BaSrNiMoO6 (#216) | DFT (r2SCAN) | E_f: -2.5 eV atom⁻¹
AgPd2SnSe4 (#166) | DFT (r2SCAN) | E_f: -0.2 eV atom⁻¹
ZnSeO3 (zinc selenite) (#148) | r2SCAN+rVV10 | E_f: -1.2 eV atom⁻¹; vs experimental value: ZnSeO3 (phase not stated): formation enthalpy = -155.9 kcal/mol, or -1.352 eV/atom (298 K)
3R-Nb2CS2 | r2SCAN+rVV10 | E_f: -1.1 eV atom⁻¹
SrHgO2 (#194) | DFT-PBE | E_f: -1.7 eV atom⁻¹
Rb2HgMnCl6 (#225) | r2SCAN+U | E_f: -1.6 eV atom⁻¹
CaPt2Si (#166) | DFT (r2SCAN) | E_f: -0.9 eV atom⁻¹
Li4CuAlSe4 (#121) | hybrid DFT (HSE06) | E_f: -1.1 eV atom⁻¹
Gd2Zn2O2S3 (#119) | DFT-PBE | E_f: -2.0 eV atom⁻¹
Y3Zn3N5 (#160) | DFT (r2SCAN) | E_f: -1.1 eV atom⁻¹
Nb2O2F3 (#15) | DFT-PBE | E_f: -2.8 eV atom⁻¹
Ce3Pt2 (#148) | DFT (r2SCAN) | E_f: -1.0 eV atom⁻¹
CaBe2(BO3)2 (#70) | DFT (r2SCAN) | E_f: -2.9 eV atom⁻¹
Ba8PdTe5O24 (#160) | DFT (r2SCAN) | E_f: -2.0 eV atom⁻¹
Li2Mg(CO3)2 (#148) | r2SCAN+rVV10 | E_f: -2.1 eV atom⁻¹
Ca2CrF6 (#51) | r2SCAN+U | E_f: -3.7 eV atom⁻¹
MgNi3B2 (P6422) | DFT (r2SCAN) | E_f: -0.4 eV atom⁻¹
LuBi3O4Se2 (#8) | r2SCAN+rVV10 | E_f: -1.7 eV atom⁻¹
Ba3TaVO8 (#147) | DFT (r2SCAN) | E_f: -3.2 eV atom⁻¹
Cs2SiTe3O12 (#166) | DFT (r2SCAN) | E_f: -1.6 eV atom⁻¹
Eu(OH)Cl (#186) | DFT-PBE | E_f: -2.1 eV atom⁻¹
CsFeTiO4 (#155) | r2SCAN+U | E_f: -2.4 eV atom⁻¹
KLuMo2O8 (potassium lutetium double molybdate) (#164) | DFT (r2SCAN) | E_f: -2.6 eV atom⁻¹
ThIr2B2 (#70) | DFT-PBEsol | E_f: -0.7 eV atom⁻¹